[r2SCAN+D3(BJ)-ATM] RhTa2Zr2 in I4/mmm: calculated band gap = 0.00 eV
[HSE] Na2ThAs2 in P-3m1, +2.4% biaxial strain in the (11-20) plane, other dimensions held: nearest-neighbor distance averaged over all atoms = 2.946 angstrom, shortest bond length from Na to its first coordination sphere = 2.924 angstrom, longest Na bond length in the first coordination shell = 3.319 angstrom
[MACE-MPA-0 (machine-learned potential)] AgSr2As in Fm-3m: B0 = 30 GPa
[OFR2] Sn4AuCuPd4 in C2/m (remark: doubtful: it includes the strain energy of another functional's geometry): formation energy referenced to the P-3m1 phases of Pd2AuSn2 and Pd2CuSn2 = 3.419 meV/atom
[HSE] PtPdIn in C2/m: D(E) averaged from about 0.2 eV below to about 0.2 eV above EF = 0.239 states/eV per atom
[r²SCAN] NiTa in P4/nmm, biaxial ε∥ = +1.5%, (001) plane: D(E) averaged from about 0.2 eV below to about 0.2 eV above EF = 0.517 states/eV per atom, average Fermi velocity = 4.561 10⁵ m/s, strain energy per atom = 6.115 meV/atom, mean in-plane normal stress in the tension-positive convention = 4.597 GPa
[PET-OMAD-S (machine-learned potential)] InAl4P3Bi2 in R3m: c44 = 16.99 GPa, polycrystalline Poisson's ratio ν (Hill average) = 0.338, polycrystalline P-wave velocity = 4.244 km s⁻¹, aggregate shear-wave velocity VS = 2.100 km s⁻¹, Debye temperature derived from elastic moduli = 238.4 K
[r²SCAN] CaMnCr4Se8 in F-43m, -1% uniaxial strain along [111]: maximum spin magnetic moment on a single atom = 4.431 μ_B, strain energy per atom = 0.464 meV/atom, stress along the uniaxial loading direction (positive for tension) = -0.644 GPa
[SevenNet-l3i5 (machine-learned potential)] Zn2AuGe in P63/mmc: formation energy from the elements = 0.03 eV per atom
[optB86b-vdW] PbAg3Ba in Fmm2: D(E) averaged from about 0.4 eV below to about 0.4 eV above EF = 0.472 states/eV per atom
[MACE-MPA-0 (machine-learned potential)] Au2Pt2Mo in P-3m1, uniaxial strain ∥ [1-100]: -1%: frequency of the lowest Γ-point optical mode (negative values denote imaginary frequencies) = 23.12 1/cm
[MACE-MPA-0 (machine-learned potential)] SnSi5 in P3m1, biaxial ε∥ = +1.5%, (0001) plane: strain energy per atom = 4.736 meV/atom, mean in-plane normal stress in the tension-positive convention = 2.187 GPa
[PBE0] ordered In0.5Ga0.5PO4 in C2: frequency of the lowest Γ-point optical mode (negative values denote imaginary frequencies) = 54.34 1/cm
[r²SCAN] MoTi5N6 in P-62m, with the lattice vectors of W5MoN6: D(E) averaged from about 0.4 eV below to about 0.4 eV above EF = 0.342 states/eV per atom, spin polarisation near the Fermi level = -12.63 %, maximum spin magnetic moment on a single atom = 0.618 μ_B
[LDA+U] Mg3HgSe2Te2 in R3m: mean atomic volume = 29.2 Å^3/atom
[GGA-PBEsol] ordered AlAs0.5Sb0.5 in Pmm2: formation energy from the elements = -0.25 eV per atom
[r²SCAN] AgY2NaSe4 in P2/m, uniaxial strain ∥ [010]: -2%: frequency of the lowest Γ-point optical mode (negative values denote imaginary frequencies) = 21.02 1/cm
[HSE06+D3(BJ)] In3TlH4O4 in P1: frequency of the lowest Γ-point optical mode (negative values denote imaginary frequencies) = 38.04 1/cm
[DFT-LDA] Al2In4NSbAs4 in Pm, ε = +1.5% along [100], all other strain components zero: calculated band gap = 0.00 eV
[HSE] Sc2PbHfO6 in R3, on the lattice of Sc2PbTiO6: calculated band gap = 4.38 eV
[PET-OMAD-S (machine-learned potential)] Ga2Al2Ti2Lu in Imm2: G_VRH = 52.45 GPa, aggregate Young's modulus Y (VRH) = 132.0 GPa, maximum phonon frequency at Γ (simulation cell) = 366.1 1/cm, formation energy referenced to the I4/mmm phases of LuTi2Ga4 and LuTi2Al4 = -4.167 meV/atom, polycrystalline Poisson's ratio ν (Hill average) = 0.259, polycrystalline P-wave velocity = 4.998 km s⁻¹
[HSE] WNi in Pmma (remark: without LO-TO splitting): highest phonon wavenumber at q = 0 (without LO–TO splitting) = 251 1/cm
[HSE] Au2MoMg in P4/mmm: D(E) averaged from about 0.2 eV below to about 0.2 eV above EF = 0.430 states/eV per atom, average Fermi velocity = 6.422 10⁵ m/s
[r²SCAN] FrK2H3 in P-3m1: a-axis length = 4.188 angstrom, c = 10.39 angstrom, ρ = 3.199 g/cm^3, nearest-neighbor distance averaged over all atoms = 2.931 angstrom, average nearest-neighbor distance around K (CN = 6) = 2.887 angstrom
[PET-OMAD-S (machine-learned potential)] In3CdBa in I4mm: formation energy from the elements = -0.39 eV per atom
[HSE] alpha-molybdenum trichloride in C2/m: calculated band gap = 3.38 eV
[GGA-PBEsol] CuPt-ordered In2SbAs in R3m (remark: without LO-TO splitting): highest phonon wavenumber at q = 0 (without LO–TO splitting) = 203 1/cm
[HSE] hafnium digermanide in Fddd: calculated band gap = 0.00 eV [measured: HfGe2 (Cmcm): band gap 0 eV (a metal, no gap)]
[HSE] Cu2Pt in Cmcm: D(E) averaged from about 0.2 eV below to about 0.2 eV above EF = 0.186 states/eV per atom
[r²SCAN] MgSrO2 in P4/mmm: hole effective mass mh* harmonically averaged over directions = 1.072 m0
[r2SCAN+D3(BJ)] NTe2O in P-1 (remark: without LO-TO splitting): highest phonon wavenumber at q = 0 (without LO–TO splitting) = 779 1/cm
[HSE12s+SOC] ZrZnGa2 in P4/mmm, at 1.5 GPa: D(E) averaged from about 0.2 eV below to about 0.2 eV above EF = 0.222 states/eV per atom, average Fermi velocity = 9.579 10⁵ m/s